{"formula": "Cs4Cl3Br", "sg": "Pmmm", "xc": "PBE+D3", "calculated widest gap near the Fermi level [eV]": 4.842, "calculated gap between filled and empty levels [eV]": 4.842}